DFT results

Formula & Symmetry & Theory & G [GPa] & Young's modulus E [GPa] & experimental value \\
\hline
Ca2Mg3Al & P63/mmc & r2SCAN+rVV10 & 30 & 71 & - \\
zircon-type ScAsO4 & - & DFT (r2SCAN) & 77 & 199 & - \\
YPdAg2 & I4/mmm & DFT (r2SCAN) & 28 & 78 & - \\
C4N5S3 & P-1 & r2SCAN+rVV10 & 9 & 24 & - \\
BaPd2Zn2 & I4/mmm & DFT (r2SCAN) & 21 & 58 & - \\
La31Ti & Pm-3m & DFT (r2SCAN) & 16 & 38 & - \\
NaMgP & P4/nmm & r2SCAN+rVV10 & 26 & 64 & - \\
Ca2MgMoO6 & P21/c & DFT (r2SCAN) & 86 & 215 & - \\
TiTaN & Pmn21 & DFT (r2SCAN) & 146 & 366 & - \\
Sb3AsTe6 & Cm & r2SCAN+rVV10 & 20 & 49 & - \\
Na2ZnSe2 & Ibam & r2SCAN+rVV10 & 13 & 35 & - \\
zinc-blende InSb & F-43m & r2SCAN+rVV10 & 22 & 58 & shear modulus 23 GPa (isotropic average), Young's modulus 61.9 GPa (zincblende, isotropic polycrystal average) \\
Ca3Au & Pnma & DFT (r2SCAN) & 11 & 28 & - \\
Ti8C3N & P6_3mc & DFT (r2SCAN) & 87 & 222 & - \\
MnW12Mo11O48 & Cmmm & r2SCAN+U & 97 & 255 & - \\
Ti2MoPb & P4/mmm & DFT (r2SCAN) & 57 & 149 & - \\